{"compound": "orthorhombic PtNiCo₂W₂Ti₂", "space_group": "Cmmm, #65", "system": "-0.5% isotropic strain within the (001) plane", "method": "DFT-r2SCAN", "electronic DOS in a window of about ±0.2 eV centered on the Fermi energy [states/eV per atom]": 0.890, "ΔE vs. the undeformed cell [meV atom⁻¹]": 0.599, "average in-plane stress (tensile positive) [GPa]": -1.340}
{"compound": "Ca2CoZnO6", "space_group": "C2/m", "system": "on the lattice of Ca2IrZnO6", "method": "DFT-PBEsol", "electronic DOS in a window of about ±0.2 eV centered on the Fermi energy [states/eV per atom]": 0.652, "DOS spin polarization near E_F [%]": -95.60, "highest spin moment of any atom [μB]": 1.468}
{"compound": "tetragonal Ni₃P₂", "space_group": "P4̄m2, #115", "system": "uniaxial [100] strain of +2%", "method": "TM", "electronic DOS in a window of about ±0.2 eV centered on the Fermi energy [states/eV per atom]": 0.761}
{"compound": "rhombohedral NbW", "space_group": "R3̄m, #166", "method": "AM05", "electronic DOS in a window of about ±0.2 eV centered on the Fermi energy [states/eV per atom]": 1.175, "average band velocity magnitude at E_F [10⁵ m/s]": 4.857}
{"compound": "LiMnC2O6", "space_group": "R-3", "method": "WC", "electronic DOS in a window of about ±0.2 eV centered on the Fermi energy [states/eV per atom]": 0.533, "DOS spin polarization near E_F [%]": 100, "highest spin moment of any atom [μB]": 3.616}
{"compound": "tetragonal GaZn₇Ba₂", "space_group": "P4̄m2, #115", "method": "vdW-DF-C09", "electronic DOS in a window of about ±0.2 eV centered on the Fermi energy [states/eV per atom]": 0.634}
{"compound": "orthorhombic AlHfGe", "space_group": "Cmcm, #63", "system": "+0.75% isotropic strain within the (001) plane", "method": "vdW-DF-C09", "electronic DOS in a window of about ±0.2 eV centered on the Fermi energy [states/eV per atom]": 0.420}
{"compound": "tetragonal HfCo₂Si₂", "space_group": "I4/mmm, #139", "method": "DFT-r2SCAN", "remark": "doubtful: the average over energy may be far from the value at the Fermi level itself, and can even change the other way", "electronic DOS in a window of about ±0.2 eV centered on the Fermi energy [states/eV per atom]": 0.431}